MgZn2-type Re2Lu(10-10), thickness t = 9.2 Å by DFT-r2SCAN -> mean distance to the nearest neighbour 2.702 Å, distance between the film's outermost nuclei 7.771 Å, shortest distance between two atoms 2.490 Å
PtCoW(110) (Imm2), thickness t = 10.9 Å by DFT-r2SCAN -> mean distance to the nearest neighbour 2.524 Å, distance between the film's outermost nuclei 8.768 Å, shortest distance between two atoms 2.441 Å